## As$_2$Cd$_2$GeP$_2$Si [#5]
r²SCAN+SOC results
ΔH$_f$: -0.20 eV per atom

## LuMoN3 [Ama2]
WC results
remark: doubtful: it includes the strain energy of another functional's geometry
ΔH$_f$: -0.93 eV per atom

## N$_2$TiZr [#166]
OFR2 results
ΔH$_f$: -1.94 eV per atom

## rock-salt zirconium monophosphide
PET-MAD-S 1.6 (machine-learned potential) results
ΔH$_f$: -1.53 eV per atom

## TaW2MoCo2 [Fmm2]
rVV10 results
ΔH$_f$: -0.06 eV per atom

## C$_8$Y [#191]
MACE-MPA-0 (machine-learned potential) results
ΔH$_f$: -0.07 eV per atom

## CaLaRu2Sn2 [P4mm]
DFT (r2SCAN) results
ΔH$_f$: -0.53 eV per atom

## Ba$_2$LiPd [#160]
TPSS results
remark: doubtful: it includes the strain energy of another functional's geometry
ΔH$_f$: -0.26 eV per atom

## CsRbLi2Hg2Te4 [Cmm2]
PET-MAD-S 1.6 (machine-learned potential) results
ΔH$_f$: -0.89 eV per atom

## Co$_4$Lu$_3$Y [#8]
DFT (r2SCAN) results
ΔH$_f$: -0.09 eV per atom

## FeIn [Pm-3m]
RPA@PBEsol results
remark: doubtful: it includes the strain energy of another functional's geometry
ΔH$_f$: 0.23 eV per atom

## BaSrCu2Sb2 [Imm2]
r²SCAN+SOC results
remark: doubtful: it includes the strain energy of another functional's geometry
ΔH$_f$: -0.83 eV per atom

## OSSc [#64]
r²SCAN+rVV10 results
ΔH$_f$: -2.78 eV per atom

## BaCa [#166]
SOGGA11 results
ΔH$_f$: 0.07 eV per atom

## AgCaSr$_2$ [#99]
r²SCAN+rVV10 results
ΔH$_f$: -0.10 eV per atom

## HgAlSeI [P3m1]
DFT (PBEsol) results
remark: doubtful: it relaxed to a cell whose proportions differ from the given one's by over 8%
ΔH$_f$: -0.53 eV per atom

## HfS$_4$Zr [#164]
HSE06+D3(BJ) results
remark: doubtful: it includes the strain energy of another functional's geometry
ΔH$_f$: -1.85 eV per atom

## CoO$_6$Sr$_3$ [#12]
optB86b-vdW results
remark: doubtful: it includes the strain energy of another functional's geometry
ΔH$_f$: -2.13 eV per atom

## S$_3$SeZn$_4$ [#139]
mBEEF results
ΔH$_f$: -0.45 eV per atom

## CaBe5As4 [P-3m1]
hybrid DFT (HSE06) results
remark: doubtful: it includes the strain energy of another functional's geometry
ΔH$_f$: -0.35 eV per atom

## ScY3Ag2 [P4/mmm]
DFT (r2SCAN) results
ΔH$_f$: -0.20 eV per atom

## AlNb$_3$Ru$_4$ [#139]
hybrid DFT (HSE06) results
ΔH$_f$: -0.61 eV per atom

## MoSnS2Se2 [P-6m2]
DFT-LDA results
remark: doubtful: it relaxed to a cell whose proportions differ from the given one's by over 8%
ΔH$_f$: -0.47 eV per atom

## BIn$_3$P$_2$Sb$_2$ [#8]
DFT (PBEsol) results
ΔH$_f$: 0.15 eV per atom

## BaCd$_2$K$_2$O$_4$ [#12]
DFT (PBEsol) results
ΔH$_f$: -1.49 eV per atom

## LaO$_{12}$Sc$_2$Y$_5$ [#1]
hybrid DFT (HSE06) results
ΔH$_f$: -3.71 eV per atom

## Cs$_3$NbO$_4$ [#44]
DFT (r2SCAN) results
ΔH$_f$: -2.35 eV per atom

## As$_4$Hf$_3$ [#220]
PET-OMat-S (machine-learned potential) results
ΔH$_f$: -0.76 eV per atom

## Al$_3$Ir [#13]
DFT-LDA results
remark: doubtful: it includes the strain energy of another functional's geometry
ΔH$_f$: -0.48 eV per atom

## Fe$_3$Zn [#221]
RPA@PBEsol results
remark: doubtful: it includes the strain energy of another functional's geometry
ΔH$_f$: -0.02 eV per atom

## SiTa$_3$ [#221]
hybrid DFT (HSE06) results
remark: doubtful: it includes the strain energy of another functional's geometry
ΔH$_f$: -0.23 eV per atom
experiment: SiTa3 (P42/n): formation enthalpy -154 kJ/mol (298 K)

## As$_2$LaP [#6]
hybrid DFT (HSE06) results
remark: doubtful: it includes the strain energy of another functional's geometry
ΔH$_f$: -0.90 eV per atom